Simulation summary

compound & symmetry & method & total magnetic moment per atom [μB per atom] \\
\hline
Ge$_2$V$_2$Te$_5$ & P-3m1, trigonal & DFT-LDA & 0.45 \\